DFT results

r²SCAN's bands fitted to HSE06's (with spin-orbit coupling) run on Y3Au3Sb4 [I-43d, No. 220], temperature: 600, bands: hse06, carriers: holes, doping: 19 finished: band gap of the bands used, in HSE06 with spin-orbit coupling = 0.87 eV
r²SCAN's bands fitted to HSE06's (with spin-orbit coupling) run on Cu2SiTe3 [Cc, No. 9], temperature: 600, bands: hse06, carriers: electrons, doping: 19 finished: band gap of the bands used, in HSE06 with spin-orbit coupling = 0.67 eV
r²SCAN's bands fitted to HSE06's (with spin-orbit coupling) run on antiperovskite Ca3BiN [Pm-3m] finished: band gap of the bands used, in HSE06 with spin-orbit coupling = 0.63 eV
r²SCAN's bands fitted to HSE06's (with spin-orbit coupling) run on Si2Te3 [P1, No. 1], temperature: 600, bands: hse06, carriers: electrons, doping: 19 finished: band gap of the bands used, in HSE06 with spin-orbit coupling = 2.42 eV
r²SCAN's bands fitted to HSE06's (with spin-orbit coupling) run on KAlSn5 [P1, No. 1], temperature: 900, bands: hse06, carriers: holes, doping: 19 finished: band gap of the bands used, in HSE06 with spin-orbit coupling = 0.76 eV
r²SCAN's bands fitted to HSE06's (with spin-orbit coupling) run on In2Ga2SiTe4 [C2, No. 5], temperature: 600, bands: hse06, carriers: electrons, doping: 19 finished: band gap of the bands used, in HSE06 with spin-orbit coupling = 1.48 eV
r²SCAN's bands fitted to HSE06's (with spin-orbit coupling) run on Au3TaTe4 [P-43m], temperature: 600, bands: hse06, carriers: holes, doping: 19 finished: band gap of the bands used, in HSE06 with spin-orbit coupling = 1.65 eV
r²SCAN's bands fitted to HSE06's (with spin-orbit coupling) run on ScInO3 [R-3] finished: band gap of the bands used, in HSE06 with spin-orbit coupling = 4.88 eV
r²SCAN's bands fitted to HSE06's (with spin-orbit coupling) run on Ag2GeTe2Se [Cmc21, No. 36], temperature: 600, bands: hse06, carriers: holes, doping: 19 finished: band gap of the bands used, in HSE06 with spin-orbit coupling = 0.53 eV
r²SCAN's bands fitted to HSE06's (with spin-orbit coupling) run on Cd5Se4S [P3m1, No. 156] finished: band gap of the bands used, in HSE06 with spin-orbit coupling = 1.45 eV
r²SCAN's bands fitted to HSE06's (with spin-orbit coupling) run on CsAlSb4 [Pnma], temperature: 600, bands: hse06, carriers: electrons, doping: 19 finished: band gap of the bands used, in HSE06 with spin-orbit coupling = 0.82 eV
r²SCAN's bands fitted to HSE06's (with spin-orbit coupling) run on AgBi5S8 [C2/m, No. 12], temperature: 600, bands: hse06, carriers: holes, doping: 19 finished: band gap of the bands used, in HSE06 with spin-orbit coupling = 0.36 eV